MoSe2 (molybdenum(IV) selenide), 2D sheet, ε_biax = +0.5% in plane | HSE06@PBE | electron affinity: 3.4 eV